Computed values

rev-vdW-DF2 gives the reaction Ni(iPr-dad)2(g) + 6 N2H4(g) → Ni(s) + 16 HCN(g) + 20 H2(g) (iPr-dad: 1,4-diisopropyl-1,4-diazabutadiene) (remark: this method missed its lab check, putting depositions too far uphill) a reaction energy (electronic) of 24.24 eV, a reaction free energy at 200 °C with each gas at 1 bar of -0.90 eV, a reaction free energy at 300 °C with each gas at 1 bar of -5.00 eV and a reaction free energy at 400 °C with each gas at 1 bar of -9.14 eV. optB88-vdW//rev-vdW-DF2 predicts that the gas–solid reaction WOCl4(g) + 2 H2O(g) → W(s) + 3/2 O2(g) + 4 HCl(g), written per WOCl4 molecule (remark: this method missed its lab check, putting depositions too far uphill) has a reaction energy (electronic) of 8.87 eV, a reaction free energy at 200 °C with each gas at 1 bar of 6.91 eV, a reaction free energy at 300 °C with each gas at 1 bar of 6.59 eV and a reaction free energy at 400 °C with each gas at 1 bar of 6.26 eV. RPBE//rev-vdW-DF2 predicts that the reaction Ir(C2H4)2(acac)(g) + 13/2 H2(g) → Ir(s) + 2 CO(g) + 7 CH4(g) (acac: acetylacetonate) (remark: this method missed its lab check, putting depositions too far uphill) has a reaction energy (electronic) of -6.24 eV, a reaction free energy at 200 °C with each gas at 1 bar of -7.12 eV, a reaction free energy at 300 °C with each gas at 1 bar of -7.44 eV and a reaction free energy at 400 °C with each gas at 1 bar of -7.74 eV. r²SCAN+rVV10//rev-vdW-DF2 predicts that the reaction Zr(CH3)2Cp2(g) + 2 SiH4(g) → ZrSi2(s) + CpH(g) + 7/2 C2H4(g) + 2 H2(g) (remark: this method missed its lab check, putting depositions too far uphill) has a reaction energy (electronic) of 1.36 eV, a reaction free energy at 200 °C with each gas at 1 bar of -0.86 eV, a reaction free energy at 300 °C with each gas at 1 bar of -1.34 eV and a reaction free energy at 400 °C with each gas at 1 bar of -1.82 eV. RPBE//rev-vdW-DF2 gives the reaction Co(acac)2(g) + 2 SiH3N(CH3)2(g) → CoSi2(s) + 2 HN(CH3)2(g) + 2 CH3CCH(g) + 2 HCHO(g) + 2 CO(g) + 3 H2(g) (acac: acetylacetonate) (remark: this method missed its lab check, putting depositions too far uphill) a reaction energy (electronic) of 5.92 eV, a reaction free energy at 200 °C with each gas at 1 bar of -0.35 eV, a reaction free energy at 300 °C with each gas at 1 bar of -1.52 eV and a reaction free energy at 400 °C with each gas at 1 bar of -2.68 eV. rev-vdW-DF2 gives the reaction PtF6(g) + 3 Zn(C2H5)2(g) → Pt(s) + 3 Zn(g) + 6 C2H4(g) + 6 HF(g) (remark: this method missed its lab check, putting depositions too far uphill) a reaction energy (electronic) of -2.38 eV, a reaction free energy at 200 °C with each gas at 1 bar of -9.71 eV, a reaction free energy at 300 °C with each gas at 1 bar of -11.13 eV and a reaction free energy at 400 °C with each gas at 1 bar of -12.55 eV. rev-vdW-DF2 predicts that the reaction Rh(hfac)(CO)2(g) + 9/2 H2(g) + 3/2 O2(g) → Rh(s) + CF3CHO(g) + CO2(g) + 3 CO(g) + CH4(g) + H2O(g) + 3 HF(g) (hfac: hexafluoroacetylacetonate) (remark: this method missed its lab check, putting depositions too far uphill) has a reaction energy (electronic) of -6.33 eV, a reaction free energy at 200 °C with each gas at 1 bar of -8.60 eV, a reaction free energy at 300 °C with each gas at 1 bar of -9.16 eV and a reaction free energy at 400 °C with each gas at 1 bar of -9.70 eV. RPBE//rev-vdW-DF2 gives the reaction Ru(C6H6)(chd)(g) + 8 O3(g) → Ru(s) + 12 CO2(g) + 7 H2(g) (chd: 1,3-cyclohexadiene) (remark: this method missed its lab check, putting depositions too far uphill) a reaction energy (electronic) of -59.60 eV, a reaction free energy at 200 °C with each gas at 1 bar of -66.55 eV, a reaction free energy at 300 °C with each gas at 1 bar of -67.82 eV and a reaction free energy at 400 °C with each gas at 1 bar of -69.10 eV. r²SCAN+rVV10//rev-vdW-DF2 predicts that the reaction MoF5(g) + H2(g) + NH3(g) → MoN(s) + 5 HF(g) (remark: this method missed its lab check, putting depositions too far uphill) has a reaction energy (electronic) of 0.67 eV, a reaction free energy at 200 °C with each gas at 1 bar of -0.38 eV, a reaction free energy at 300 °C with each gas at 1 bar of -0.61 eV and a reaction free energy at 400 °C with each gas at 1 bar of -0.83 eV. optB88-vdW//rev-vdW-DF2 predicts that the reaction 7/2 [Al(N(CH3)2)3]2(g) + [NiCl2]2(g) → Ni2Al3(s) + 4 Al(N(CH3)2)2Cl(g) + 13 CH3NCH2(g) + 13/2 H2(g) (remark: this method missed its lab check, putting depositions too far uphill) has a reaction energy (electronic) of 17.08 eV, a reaction free energy at 200 °C with each gas at 1 bar of 0.22 eV, a reaction free energy at 300 °C with each gas at 1 bar of -2.77 eV and a reaction free energy at 400 °C with each gas at 1 bar of -5.76 eV. rev-vdW-DF2 gives the reaction Sc(N(CH3)2)3(g) + SiH2Cl2(g) → ScSi(s) + 3 CH3NCH2(g) + 3/2 H2(g) + 2 HCl(g) (remark: this method missed its lab check, putting depositions too far uphill) a reaction energy (electronic) of 4.20 eV, a reaction free energy at 200 °C with each gas at 1 bar of 0.83 eV, a reaction free energy at 300 °C with each gas at 1 bar of 0.24 eV and a reaction free energy at 400 °C with each gas at 1 bar of -0.36 eV. RPBE//rev-vdW-DF2 gives MoCl5 + 5/6 Al(CH3)3 → Mo + 5/6 AlCl3 + 5/2 CH3Cl (solid Mo, all other species gaseous) (remark: this method missed its lab check, putting depositions too far uphill) a reaction energy (electronic) of -1.33 eV, a reaction free energy at 200 °C with each gas at 1 bar of -2.00 eV, a reaction free energy at 300 °C with each gas at 1 bar of -2.14 eV and a reaction free energy at 400 °C with each gas at 1 bar of -2.28 eV. optB88-vdW//rev-vdW-DF2 gives the reaction Ni(iPr-dad)2(g) + 2 SiH3CH3(g) → NiSi2(s) + 2 iPr-dad(g) + C2H2(g) + 5 H2(g) (iPr-dad: 1,4-diisopropyl-1,4-diazabutadiene) (remark: this method missed its lab check, putting depositions too far uphill) a reaction energy (electronic) of 3.79 eV, a reaction free energy at 200 °C with each gas at 1 bar of 0.00 eV, a reaction free energy at 300 °C with each gas at 1 bar of -0.66 eV and a reaction free energy at 400 °C with each gas at 1 bar of -1.33 eV. optB88-vdW//rev-vdW-DF2 gives the reaction Cu(P(CH3)3)Cp(g) + 1/2 O2(g) + NH3(g) → Cu(s) + CpH(g) + P(CH3)3(g) + 1/2 N2(g) + H2O(g) (remark: this method missed its lab check, putting depositions too far uphill) a reaction energy (electronic) of -1.99 eV, a reaction free energy at 200 °C with each gas at 1 bar of -2.71 eV, a reaction free energy at 300 °C with each gas at 1 bar of -2.84 eV and a reaction free energy at 400 °C with each gas at 1 bar of -2.96 eV. RPBE//rev-vdW-DF2 predicts that the reaction 1/2 [CoCl2]2(g) + SiH4(g) → Co(s) + SiCl2(g) + 2 H2(g) (remark: this method missed its lab check, putting depositions too far uphill) has a reaction energy (electronic) of -0.48 eV, a reaction free energy at 200 °C with each gas at 1 bar of -1.35 eV, a reaction free energy at 300 °C with each gas at 1 bar of -1.51 eV and a reaction free energy at 400 °C with each gas at 1 bar of -1.67 eV. r²SCAN+rVV10//rev-vdW-DF2 predicts that the reaction Ti(CH3)2Cp2(g) + 2 SiH3N(CH3)2(g) → TiSi2(s) + 2 CpH(g) + 2 CH3NCH2(g) + 1/2 C2H4(g) + 3 H2(g) + CH4(g) (remark: this method missed its lab check, putting depositions too far uphill) has a reaction energy (electronic) of 3.33 eV, a reaction free energy at 200 °C with each gas at 1 bar of -0.54 eV, a reaction free energy at 300 °C with each gas at 1 bar of -1.26 eV and a reaction free energy at 400 °C with each gas at 1 bar of -1.98 eV.